Calculated properties

Fe<sub>2</sub>Si (P-3m1, no. 164), -0.5% (0001) biaxial strain / DFT (LDA) / total magnetic moment per atom: 0.6 μB/atom
TiMnFePt (F-43m, no. 216), +2.25% biaxial strain parallel to (001), zero out-of-plane strain / rVV10 / total magnetic moment per atom: 1.2 μB/atom